Calculated properties

crystal	symmetry	case	theory	remark	E_vac − E_F [eV]
GeTe₃Ti	R3̄	freestanding sheet, 1-layer	rVV10+SOC	-	4.64
Sc3Pd2In3	P-62m	(10-10) surface, 6.4 Å film	r²SCAN	-	3.71
HfCu2In	Fm-3m	(110) surface, 8.9 Å film	r²SCAN+SOC	-	4.60
(010)-oriented Ca₂Cu₂Ga surface	C2/c	11.1 Å thick film	r²SCAN	-	3.13
(001)-oriented BaInPd surface	P2₁3	10.7 Å thick film	HSE06	-	3.12
(110)-oriented AuIrTi₄ surface	P4/mmm	4.3 Å thick film	BLYP	-	3.75
CaY2Au3	P4/mmm	(110) surface, 10.1 Å film	HSE12s+SOC	-	3.17
AlInSe₃	-	As atom occupying a Se lattice site (next to 3 Al) in a sheet, 4.76% As-doped	HSE06	doubtful: a missing or small moment may come from starting with too little spin, or none	6.83
(100)-oriented As₂NiSrTi surface	I4̄m2	5.9 Å thick film	PBEsol	-	3.97
(100)-oriented Co₇V₃ surface	C2/m	12.4 Å thick film	EV93	doubtful	3.40
Mg2MnPd3	P-3m1	(10-10) surface, 7.6 Å film	r²SCAN	not the ground state	3.90
(100)-oriented GaIn₂Te₃ surface	I4/mmm	8.6 Å thick film	PBEsol	-	4.61
(110)-oriented Ca₅Mg surface	P4/mmm	11.1 Å thick film	PBEsol	-	2.88
Nb	-	(001) film, about 14 Å thick	LDA	-	4.76
(010)-oriented HfPdSb surface	Pnma	8.7 Å thick film	BLYP	-	3.58
(100)-oriented B₂CNi₂Sc surface	I4/mmm	5.0 Å thick film	vdW-DF3-opt2	-	4.51
Ti2WSi2	P4/mbm	(101) surface, 10.6 Å film	r²SCAN	-	3.97
(001)-oriented HfIn₆Ti₅ surface	Immm	6.3 Å thick film	r²SCAN+SOC	-	4.14
Pt₄S₃Se₅	-	N atom occupying a Se lattice site (site 4 of 5) in a sheet, 6.67% N-doped	r²SCAN+D3(BJ)-ATM	doubtful	5.36
(101)-oriented MoTa₄ surface	I4/mmm	9.5 Å thick film	HSEsol	-	3.72
(010)-oriented C₄TaW₂Zr surface	P2₁/m	6.2 Å thick film	r²SCAN	-	3.84
ReS₅SeTa₂	Cm	freestanding sheet, 1-layer	LDA	doubtful	6.10
(110)-oriented CoIr₄ surface	I4/m	8.4 Å thick film	LDA	-	4.87
AgHfNb	-	(100)-cut slab, approx. thickness 8 Å, Au instead of the outermost Ag	vdW-DF-cx	-	3.36